compound  space group  case  functional  remark  ¹⁷O HFC principal value Aii (lowest in magnitude) [MHz]  ¹⁷O A-tensor eigenvalue of intermediate magnitude [MHz]  ¹⁷O principal hyperfine coupling constant (largest in magnitude) [MHz]  core contribution to the ¹⁷O Fermi contact term [MHz]
HfO₂  Pca2₁  O-site C complexed with Hf-site Ti (C_O–Ti_Hf), charge +1, spin 1/2, on the O site with 3 Hf at a mean 2.10 Å, about C1 symmetry, nucleus: O with 1 C at 1.41 Å, 2 Hf at 2.18 to 2.42 Å and 1 Ti at 2.20 Å, 1.41 Å from the atom with the most spin  HSE06  this charge is never the stable one; the electron may be partly the host's own  4.12  6.18  -37.5  10.9
baddeleyite (ZrO₂)  -  Zr-site Nb complexed with a H interstitial (Nb_Zr–Hᵢ), charge -1, spin 1/2, about C1 symmetry, nucleus: O with 2 Zr at 2.03 to 2.14 Å and 1 Nb at 2.08 Å, 2.08 Å from the atom with the most spin  HSE06  -  -2.93  7.17  8.23  1.20
α-Al₂O₃  R3̄c  Al-site Ga complexed with an O vacancy (Ga_Al–V_O), charge +1, spin 1/2, about C1 symmetry, nucleus: O with 3 Al at 1.85 to 1.98 Å and 1 Ga at 2.03 Å, 2.03 Å from the atom with the most spin  HSE06  this charge is never the stable one  -15.6  -15.7  -38.3  5.84